First-principles data

Pd$_{3}$BiSe in Imma, orthorhombic; DFT-r2SCAN; volume: 19.6 Å³/atom
C$_{13}$H$_{19}$N$_{3}$O$_{2}$ in P2$_{1}$, monoclinic; r2SCAN+rVV10 shifted to the HSE06 gap; refractive index at 589 nm (at 4° from a): 1.60; refractive index at 589 nm (nearly perpendicular to the ab plane): 1.65; refractive index at 589 nm (along b): 1.72
Zr$_{6}$CoP$_{2}$ in P-62m, hexagonal; DFT-r2SCAN; nearest neighbours (Zr–Co): 2.56 Å; nearest neighbours (Zr–P): 2.81 Å
Sc$_{5}$HfSb$_{6}$ in C2/m, monoclinic; r2SCAN+rVV10; elastic constant (C46): 22.7 GPa
LaCuSb$_{2}$ in P4/nmm, tetragonal; r2SCAN+rVV10; absorption of a small sphere in water (400 to 700 nm): 13 μm²/μm³; absorption of a small sphere in water (700 to 1350 nm): 7.0 μm²/μm³
ZrNbAl$_{6}$ in P4/mmm, tetragonal; DFT-r2SCAN; states at the Fermi level: 0.22 per eV per atom
Rb$_{2}$SiH$_{2}$F$_{4}$ in C2/m, monoclinic; DFT-r2SCAN; energy of formation: -2.36 eV/atom
TaCoRuGa in F-43m; DFT-r2SCAN; mean Bader basin volume (Ta): 13.1 Å³; mean Bader basin volume (Co): 12.5 Å³; mean Bader basin volume (Ru): 17.7 Å³; mean Bader basin volume (Ga): 12.3 Å³
MgCoRhSn in F-43m, cubic; DFT-r2SCAN; states at the Fermi level: 0.25 per eV per atom
Li$_{4}$MnV$_{3}$O$_{8}$ in C2/m, monoclinic; r2SCAN+U shifted to the HSE06 gap; refractive index at 589 nm (along a): 1.97; refractive index at 589 nm (perpendicular to the ab plane): 2.20; refractive index at 589 nm (along b): 2.53
YCl3 in C2/m; r2SCAN+rVV10 shifted to the HSE06 gap; refractive index at 589 nm (perpendicular to the ab plane): 1.73; refractive index at 589 nm (along a): 1.76; refractive index at 589 nm (along b): 1.77
AgPN2 in I-42d; DFT-r2SCAN; elastic constant (C11): 312 GPa; elastic constant (C12): 117 GPa; elastic constant (C13): 163 GPa; elastic constant (C33): 275 GPa; elastic constant (C44): 112 GPa; elastic constant (C66): 82.0 GPa
Ca$_{8}$Ag$_{2}$Ga in C2/m, monoclinic; DFT-r2SCAN; elastic constant (C46): 2.8 GPa
MnAu$_{3}$Zn in P2$_{1}$/m, monoclinic; DFT-r2SCAN (remark: metallic, and in good metals electrons carry most of the heat); bulk over shear modulus: 4.77; longitudinal sound speed: 3.40 km/s; transverse sound speed: 1.38 km/s; mean sound speed: 1.56 km/s; Debye temperature: 183 K; minimum lattice thermal conductivity: 0.53 W/(m K)
PtRu2La6Cl3 in #12; r2SCAN+rVV10; plasma frequency: 2.63 eV; rms Fermi velocity: 4.60 ×10⁵ m/s; resistivity times mean free path: 34.5 ×10⁻¹⁶ Ω m²; lowest plasma frequency: 0.79 eV; highest plasma frequency: 3.18 eV; resistivity times mean free path along best axis: 23.8 ×10⁻¹⁶ Ω m²
Hf2VRh in P4/mmm; DFT-r2SCAN; log moment slope with log volume: 1.54; hydrostatic bulk modulus: 144 GPa
FeSn$_{2}$(BO$_{3}$)$_{2}$ in C2/m, monoclinic; r2SCAN+U+rVV10; sizes of spin moments (with spin-orbit coupling, Fe): 3.46 μB
ZnMn$_{3}$Cr$_{8}$S$_{16}$ in R3m, rhombohedral; DFT-r2SCAN; shear modulus: 39.3 GPa; Young's modulus: 103 GPa; Poisson ratio: 0.31; density: 3.77 g/cm³; hydrostatic bulk modulus: 89.5 GPa; universal anisotropy index: 0.30
Np$_{2}$ONS in P3m1, trigonal; DFT-HSE06; calculated least direct gap: 1.25 eV
Ti4Ni3Rh2 in C2/m; DFT-r2SCAN; net moment: 0.11 μB/atom
Ag$_{3}$Zn$_{2}$In$_{2}$ in P-1, triclinic; DFT-r2SCAN; nearest neighbours (Zn–Zn): 2.57 Å; nearest neighbours (Ag–Zn): 2.72 Å; nearest neighbours (Zn–In): 2.76 Å; nearest neighbours (Ag–In): 2.82 Å
USn$_{2}$S$_{4}$ in Pbam, orthorhombic; r2SCAN+rVV10; nearest neighbours (Sn–S): 2.62 Å; nearest neighbours (U–S): 2.68 Å
C20H28MgNa2O26 in C2/m; r2SCAN + spin-orbit coupling; valence spin splitting: 0.00 meV; valence spin splitting coefficient α: 0.00 eV Å; conduction spin splitting: 0.00 meV; conduction spin splitting coefficient α: 0.00 eV Å
RbNaPuO$_{3}$ in P2$_{1}$/m, monoclinic; DFT-r2SCAN; electron mass (along b): 16 m_e
α-NdIr$_{2}$Si$_{2}$; DFT-r2SCAN; elastic constant (C11): 323 GPa; elastic constant (C12): 143 GPa; elastic constant (C13): 94.9 GPa; elastic constant (C33): 250 GPa; elastic constant (C44): 118 GPa; elastic constant (C66): 152 GPa
La$_{4}$AgSe$_{2}$S in P2/m, monoclinic; r2SCAN+rVV10; states at the Fermi level per eV per atom of its element (Ag 4d): 0.047; states at the Fermi level per eV per atom of its element (La 5d): 1.08; states at the Fermi level per eV per atom of its element (La 4f): 0.14; states at the Fermi level per eV per atom of its element (Se 4p): 0.11; states at the Fermi level per eV per atom of its element (S 3p): 0.058
IrPt2Zn8 in Immm; DFT-r2SCAN; reflectance (450 nm): 47 %; reflectance (550 nm): 56 %; reflectance (633 nm): 59 %; reflectance (650 nm): 61 %
CrV2O4 in I41/a; r2SCAN+U; bulk over shear modulus: 2.07; longitudinal sound speed: 7.29 km/s; transverse sound speed: 3.95 km/s; mean sound speed: 4.41 km/s; Debye temperature: 596 K; minimum lattice thermal conductivity: 1.7 W/(m K)
LaMg$_{3}$Co in P2$_{1}$/m, monoclinic; DFT-r2SCAN; mean Bader charge (La): 0.86 e; mean Bader charge (Mg): 0.68 e; mean Bader charge (Co): -2.88 e
Ba$_{5}$Ga$_{2}$Al$_{3}$Sn in P-6m2, hexagonal; DFT-r2SCAN; electrons per atom (filled shells, Al 3p): 2.5; band centre from the Fermi level (filled shells, Al 3p): -2.51 eV; electrons per atom (filled shells, Sn 5s): 1.7; band centre from the Fermi level (filled shells, Sn 5s): -6.22 eV; electrons per atom (filled shells, Sn 5p): 4.3; band centre from the Fermi level (filled shells, Sn 5p): -0.86 eV
Sr$_{4}$Fe$_{3}$WO$_{12}$ in P4/mmm, tetragonal; r2SCAN+U; magnetisation: 0.19 T
Rb2TiBr2Cl4 in I4/mmm; r2SCAN+rVV10 shifted to the HSE06 gap; onset of direct absorption at 1 per μm: 3.11 eV; calculated onset above band gap: 0.16 eV; onset of direct absorption at 10 per μm: 3.34 eV; direct absorption at 589 nm: 0.00 per μm; efficiency of an ideal solar cell 0.5 μm thick by direct absorption: 3.6 %